BaIrP [P213], B_P, 1 in 8 by r²SCAN -> substitutional energy 2.93 eV
SrPdF6 [R-3], S_F, 1 in 24 by WC (remark: doubtful: it includes the strain energy of another functional's geometry) -> substitutional energy 3.43 eV